Calculations on a Hf0.5Zr0.5O2(100) thin-film capacitor (tetragonal P42/nmc phase, Pt(110) electrodes, short-circuited) (8 cation planes thick, ordered alloy, clamped to the polar phase's lattice, pseudocubic indices, fourfold axis in the plane along the polar phase's long axis, fcc Pt strained to fit the film, abrupt single-domain model, at the wider of its two interfaces) with r2SCAN+rVV10 (remark: not checked against measurements; the electrode is strained by up to 5.7%; an electrode reconstructed; the film reconstructed here) yield an areal density of contacts from the film's O to the electrode's Pt of 7.6 per nm², a shortest length of contacts from the film's O to the electrode's Pt of 2.02 Å, a mean length of contacts from the film's O to the electrode's Pt of 2.06 Å, an areal density of contacts from the film's Hf to the electrode's Pt of 7.6 per nm², a shortest length of contacts from the film's Hf to the electrode's Pt of 2.73 Å and a mean length of contacts from the film's Hf to the electrode's Pt of 3.23 Å.